| crystal | symmetry | method | remark | mean electron mass [m_e] |
|---|---|---|---|---|
| InAsS₃ | C2/m | HSE06+D3(BJ) | - | 0.64 |
| Cd₂AgAlTe₄ | I4̄2m | r2SCAN | - | 0.12 |
| PbHgSTe | Pmm2 | SOGGA | - | 0.39 |
| CsRb₃Sb₂F₁₀ | Amm2 | PBEsol | - | 1.16 |
| NaRhS₂ | P3̄m1 | r2SCAN | - | 0.40 |
| CsNaY₂Se₄ | P6̄m2 | r2SCAN | - | 0.51 |
| Rb₂SeBr₄ | I4/mmm | PBEsol+D3(BJ) | - | 0.71 |
| PbSbO₂F | P2₁/m | LDA | doubtful | 0.91 |
| Cu3VS2Te2 | Cmm2 | PBEsol | - | 1.29 |
| Ba₂HgSOBr₂ | Cm | r2SCAN | - | 0.62 |
| Cu₂Bi₂O₂SSe | P4mm | rVV10 | - | 0.20 |
| CdZn₃SeS₃ | Amm2 | r2SCAN+SOC | - | 0.17 |
| InAl2GaO6 | Cm | SOGGA | - | 0.29 |
| Ba₂CaBi₂ | P3̄m1 | r2SCAN | - | 0.13 |
| Sr₂BN₂H | R3̄m | PBEsol | - | 0.47 |
| MgZnGe₂O₆ | R3 | PBEsol | - | 0.28 |